Calculated properties

| Crystal | Symmetry | Method | Result |
|---|---|---|---|
| PbTa2O6 | P-31m | DFT-r2SCAN | density 8.44 g/cm³; cohesive energy 6.71 eV/atom |
| Nd2GaAlO6 | P21/c | DFT-r2SCAN | density 7.20 g/cm³; energy above competing phases 6 meV/atom |
| intermetallic Gd₂Cu₂In | P4/mbm | DFT-r2SCAN | density 8.56 g/cm³; energy above competing phases -23 meV/atom; cohesive energy 4.03 eV/atom; states at Fermi level 0.48 per eV per atom |
| Lu5Ir3 | P63/mcm | DFT-r2SCAN | density 13.97 g/cm³; energy above competing phases 39 meV/atom; cohesive energy 6.27 eV/atom; states at Fermi level 0.45 per eV per atom |